| crystal | symmetry | case | method | remark | result | measured |
|---|---|---|---|---|---|---|
| Sc2HfRu3 | P4/mmm | - | r2SCAN | - | density of states within about 0.4 eV of the Fermi level 0.650 states/eV per atom | - |
| SnSi6C | P3m1 | neutral C-on-Si antisite (site 2 of 6), 32-atom cell | LDA | doubtful: the k-mesh, or the interpolation on it, may be too coarse | density of states within about 0.4 eV of the Fermi level 0.175 states/eV per atom | - |
| PdCo4Sc5(110) slab | #123 | 8.7 Å film | r2SCAN | - | mean distance to the nearest neighbour 2.605 Å; distance between the film's outermost nuclei 6.873 Å; shortest distance between two atoms 2.469 Å | - |
| Al2Cu2S3Te | #5 | - | r2SCAN | - | mean electron mass 0.27 electron masses | - |
| Pd4Pt5IrSi5 | #5 | far pair | r2SCAN+SOC | - | density of states within about 0.4 eV of the Fermi level 0.306 states/eV per atom | - |
| AlIn6Sb7 | #44 | neutral indium-site vacancy (site 3 of 3), 28-atom cell | mBEEF | - | calculated gap between filled and empty levels 0.000 eV | - |
| NiCoScGe2 | #119 | - | PBEsol | - | density of states within about 0.2 eV of the Fermi level 0.701 states/eV per atom; spin polarisation near the Fermi level 17.82 %; shear modulus (Hill average) 55.76 GPa; Young's modulus (Hill average) 147.5 GPa; elastic constant C11 185.9 GPa; elastic constant C12 89.40 GPa | - |
| Li2MnF5 | P-1 | O substituting for F (next to 2 Li and 2 Mn), 1 in 20 | SOGGA11 | - | net spin moment of the cell 1 μB; largest spin moment on one atom 3.642 μB | - |
| PdAg5 | Cmmm | (100) surface, 8.1 Å film | HSE06 | - | work function 4.30 eV | - |
| NbWSnS6 | - | Se substituting for S (next to 2 Nb and 1 W) in a sheet, 1 in 30 | r2SCAN+SOC | - | work function 5.90 eV | - |
| SnIn2AgSr | #107 | neutral antisite tin on the indium sublattice, 25-atom cell | HSE06 | - | density of states within about 0.4 eV of the Fermi level 0.218 states/eV per atom | - |
| K2HOBr(100) slab | #11 | 12.6 Å film | SG4 | - | calculated smallest direct gap 3.376 eV | - |
| rock salt MgSe | #225 | - | r2SCAN | - | onset of strong absorption (10 per μm) 4.283 eV; reflectance at 589 nm 19.29 %; refractive index at 589 nm 2.567; extinction coefficient at 589 nm 0.000; refractive index at 193 nm 2.135; extinction coefficient at 193 nm 2.335 | refractive index 2.44 (rock salt, at 589 nm) |
| LiCrSe2 | P-3m1 | (11-20) surface, 10.9 Å film | HSE06 | - | electron affinity 4.79 eV | - |
| Y3O | #182 | neutral native oxygen interstitial, 24-atom cell | rMGGAC | - | density of states within about 0.4 eV of the Fermi level 1.013 states/eV per atom | - |
| Au5Sn | R32 | (10-10) surface, 8.8 Å film | HISS | - | work function 4.87 eV | - |